{"formula": "sinoite (Si2N2O)", "case": "carbon dopant on a nitrogen site (CN), charge 0, spin 1/2, about C1 symmetry, nucleus: O with 2 Si at 1.62 Å, 2.76 Å from the atom with the most spin", "xc": "DFT-HSE06", "¹⁷O principal hyperfine coupling constant (smallest in magnitude) [MHz]": -15.8, "principal component of A(¹⁷O) with the second-largest magnitude [MHz]": -15.9, "¹⁷O A-tensor eigenvalue of largest magnitude [MHz]": -25.3, "core-polarisation term of the isotropic ¹⁷O HFCC [MHz]": 2.09}
{"formula": "Ag", "case": "migration of the Co_{Ag}–V_{Ag} pair, path: the lowest for long-range travel", "xc": "DFT-PBEsol", "remark": "a rival form or path lies close; this method missed its lab check", "ΔVm (> 0 if the migration barrier rises under compression) [Å^3]": 3.6, "lowest slope of migration energy vs. tensile biaxial strain in the (111) plane among hop orientations [meV/%]": -39, "rate of change of the diffusion barrier with equibiaxial tensile strain in the (111) plane, highest value over orientations [meV/%]": -21, "smallest signed change in migration barrier per unit tensile strain over all orientations, uniaxial stress along [100] [meV/%]": -56, "maximum strain derivative of the migration barrier over orientations, uniaxial stress along [100] (tensile strain positive) [meV/%]": 22}
{"formula": "CH2NC(CH3)NC* dissociation to CHNC(CH3)NC* + H* at the (111) surface of rhodium", "xc": "harmonic transition-state theory on r2SCAN+rVV10//rev-vdW-DF2", "remark": "the same calculation in rev-vdW-DF2 missed its lab check on barriers; the slab's lower magnetic state isn't used", "log10 of the rate constant of the forward reaction in s⁻¹ at 200 °C": 10.6, "log10 of the rate constant of the forward reaction in s⁻¹ at 300 °C": 11.0, "log10 of the rate constant of the forward reaction in s⁻¹ at 400 °C": 11.4, "lg(k_rev/s⁻¹) at 300 °C, site-normalised, unit coverages": 6.8}
{"formula": "an adlayer of CH3C on Al/Rh-terminated RhAl(110)", "case": "1.01 nm² cell", "xc": "optB88-vdW//rev-vdW-DF2", "remark": "not checked against measurements", "adlayer formation energy per adsorbate at 1.0/nm², with gaseous CH4 and H2 as reference states [eV]": 2.24, "adlayer formation energy per adsorbate at 2.0/nm², with gaseous CH4 and H2 as reference states [eV]": 2.28, "adlayer formation energy per adsorbate at 4.0/nm², with gaseous CH4 and H2 as reference states [eV]": 2.37, "adlayer formation energy per adsorbate at 4.9/nm², with gaseous CH4 and H2 as reference states [eV]": 2.39, "adlayer formation energy per adsorbate at 5.9/nm², with gaseous CH4 and H2 as reference states [eV]": 2.48, "adlayer formation energy per adsorbate at 6.9/nm², with gaseous CH4 and H2 as reference states [eV]": 2.54}
{"formula": "Co substituting for Cu at the (211) twin boundary in θ-CuAl2", "case": "solute replacing Cu at 0.5 Å from the GB plane, coverage of 1 atom per 0.74 nm²", "xc": "DFT-r2SCAN", "remark": "not checked against measurements", "energy of the segregated solute minus that of the solute on a substitutional site in bulk CuAl2 [eV]": -0.12}
{"formula": "amorphous SiO2 surface bearing 4.1 OH groups per nm²", "case": "reaction O-H* + MoCl5 → O-MoCl4* + HCl at a full inhibitor layer of butylphosphonic acid (bound by BuPO3H2 + OH* → PC4H10O3* + H2O; 3.4 per nm²), less one molecule per cell,, supercell area of 1.45 nm²", "xc": "optB88-vdW//r2SCAN+rVV10", "remark": "not checked against measurements; from a constrained structure, not a true saddle; one patch of a glass that a learned potential made; the slab has a lower form", "transition-state level, with the zero of energy at the separated reactants [eV]": 0.08, "surface reaction barrier starting from the adsorbed state [eV]": 1.94, "transition-state energy difference between the inhibited and uninhibited surfaces (inhibited − uninhibited, each at its best site) [eV]": 0.70}
{"formula": "monoclinic ZrO2(-111) hydroxylated to 4.5 bridged OH groups/nm²", "case": "C atom (in C9H17N2O3Zr; bonded to H, 2 C and Zr; C-C 1.39 to 1.41 Å, C-Zr 2.55 Å) of the adsorbed product of the step O-Zr(C5H5)(NMe2)2* + O3 → O-Zr(NMe2)2(C5H5O3)* (earlier: ZrCp(NMe2)3 binds at O-H and loses NMe2 as HNMe2), areal coverage of 0.75 per square nanometer", "xc": "HSE06 ΔSCF on r2SCAN+rVV10 geometries", "remark": "not checked against measurements; the product may have lower forms", "core-level C 1s binding-energy shift (relative to C bonded to H, 2 C and Zr in gaseous ZrCp(NMe2)3) [eV]": -0.01}
{"formula": "NH3 adsorbed on bare Al(111)", "case": "coverage 0.91 per nm², intact", "xc": "r2SCAN+rVV10", "remark": "this method missed its lab check", "binding energy to the surface (negative if bound) [eV]": -0.78}
{"formula": "Cu(111) (bare) versus SiOCH, represented by methylated amorphous SiO2 with 2.8 Si–CH3 and 1.4 OH per nm²", "case": "initial uptake of RuO4 after the inhibitor hexanethiol (100 Pa; a layer with a one-molecule gap in each cell wherever it stays), under 10 Pa of precursor", "xc": "transition-state theory on r2SCAN+rVV10 (no better than guessing on published processes)", "remark": "this method missed its lab check on sticking probabilities; first steps on ideal surfaces, not a film's selectivity; one patch of a glass that a learned potential made; the slab may have a lower form; this approach missed its lab check on selectivity; uptake on Cu(111) is rough; uptake on SiOCH may be too low", "log10(R_Cu(111)/R_SiOCH) for uptake at 150 °C": 13.2, "log10(R_Cu(111)/R_SiOCH) for uptake at 250 °C": 11.5}
{"formula": "Si(100)-(2×1)-H with singly H-terminated dimer atoms", "case": "reaction Si-H* + InMe3 → Si-InMe2* + CH4 (ligand exchange on a hydrogen-ended surface), surface supercell of 1.18 nm²", "xc": "transition-state theory on r2SCAN+rVV10", "remark": "not checked against measurements", "log10(k/s⁻¹) from the adsorbed state at 300 °C": 3.4, "log10(k/s⁻¹) from the adsorbed state at 400 °C": 4.8}
{"formula": "gas-phase reaction SiF3(NEtMe) → SiF2(NEtMe) + F", "xc": "a collision-limit estimate on CCSD(T)//PBE0-D3(BJ)", "remark": "not checked against measurements", "log₁₀ of the upper-bound high-pressure-limit rate coefficient in s⁻¹ at 200 °C": -57.7, "log₁₀ of the upper-bound high-pressure-limit rate coefficient in s⁻¹ at 300 °C": -44.6, "log₁₀ of the upper-bound high-pressure-limit rate coefficient in s⁻¹ at 400 °C": -35.3}
{"formula": "CH adsorbed on the Ni (111) facet", "xc": "rev-vdW-DF2", "q_Bader(ads) [e]": -0.39, "work function shift on adsorption at 1 adsorbate per 0.85 nm² [eV]": -0.18, "highest adsorbate normal-mode frequency (harmonic approximation) [1/cm]": 2982}